First-principles data

K3Be4(P3O10)(PO4)2 (P21212, orthorhombic) / r²SCAN+rVV10 (remark: without LO-TO splitting) / top zone-centre optical mode: 1267 cm^-1
PtSe2 (P63mc) / r²SCAN+rVV10 / theoretical density: 8.90 g cm⁻³ / formation energy with respect to competing phases: -105 meV per atom / atomisation energy per atom: 4.28 eV per atom [measured: PtSe2 (P-3m1): density = 9.53 g/cm³]
orthorhombic PbBr2 / DD-r²SCANH with spin-orbit coupling / calculated band gap: 3.93 eV [measured: band gap = 4.23 eV (from exciton spectrum)]
Sc3HfSe5 (Cm) / r²SCAN+rVV10, for the best-conducting or the mean polarisation (remark: above a zero of ε1 at 1.84 eV that is too damped to count) / first plasmon energy E_p (best-conducting or mean polarisation): 19.29 eV
Li2HgSBr2 (Cmc21, orthorhombic) / r²SCAN+rVV10 / mean atomic volume: 25.1 Å³ per atom
CaAgBr3 (R3c, rhombohedral) / r²SCAN+rVV10 / E_form: -1.53 eV per atom
KCuHfTeS2 (Cmcm) / r2SCAN meta-GGA / magnetization M: 0.00 μ_B/atom
alpha-B2O3 (P3121, trigonal) / r2SCAN meta-GGA / theoretical density: 2.53 g cm⁻³ / formation energy with respect to competing phases: -1885 meV per atom / atomisation energy per atom: 6.69 eV per atom [measured: density = 2.56 g/cm³ (B2O3-I (hexagonal)), cohesive energy = 6.4718 eV per atom (hexagonal, 0 K)]
Rb2Mo3O10 (Pnma, orthorhombic) / r2SCAN meta-GGA / magnetization M: 0.00 μ_B/atom
LaCuBi2 (P4/nmm, tetragonal) / r2SCAN meta-GGA / E_form: -0.64 eV per atom
Tl2CaF4 (I4/mmm, tetragonal) / HSE06 hybrid DFT / calculated smallest direct gap: 4.73 eV
RbTaB6O12 (R-3, rhombohedral) / r²SCAN+rVV10 / mean atomic volume: 11.9 Å³ per atom
YbCd3 (P63/mmc) / BEEF-vdW / E_form: -0.25 eV per atom
PdSeIBr (P-1, triclinic) / r²SCAN+rVV10 / m*_DOS,e: 1.107 m₀ / smallest principal value of the conduction-band effective mass tensor: 0.422 m₀ / electron effective mass in the heaviest direction: 1.802 m₀ / energy of the next band above the CBM at the same k-point, relative to the CBM: 0.25 eV / DOS effective mass m_d* for holes: 1.784 m₀ / effective hole mass m_h* along the direction of smallest mass: 0.359 m₀
AuAlTe2 (Ibam, orthorhombic) / r²SCAN+D4 / mean atomic volume: 29.8 Å³ per atom
CaY3ScSi3 (P-31m, trigonal) / r2SCAN meta-GGA / theoretical density: 3.78 g cm⁻³ / formation energy with respect to competing phases: 25 meV per atom / atomisation energy per atom: 4.79 eV per atom / density of states at the Fermi level: 0.43 per eV per atom